DFT results

r2SCAN-L gives V6Cr5Al (space group C2/m) a DOS near E<sub>F</sub> (about ±0.4 eV) of 0.939 states/eV per atom. HSE12 predicts that substitutional Sb on the Si site (Sb<sub>Si</sub>) in Ba<sub>2</sub>S<sub>4</sub>Si (space group Ama2, orthorhombic) (1 in 4) has a calculated maximum bandgap in the neighbourhood of the Fermi energy of 1.446 eV, a calculated energy gap between occupied and unoccupied states of 1.309 eV, a total spin magnetic moment of the cell of 1 μB and a largest on-site spin moment of 0.265 μB. r2SCAN+D3(BJ) predicts that As substituting for P in Rb2K2HgP2 (space group R-3m) (1 in 8) has an energy of substitution of -0.2 eV. Experimentally, I3Rb (Pnma) has a formation enthalpy of -345 kJ/mol, or -0.894 eV/atom (orthorhombic). LDA predicts that I<sub>3</sub>Rb (space group Pnma, orthorhombic) (remark: doubtful: it includes the strain energy of another functional's geometry) has an enthalpy of formation of -1.2 eV/atom.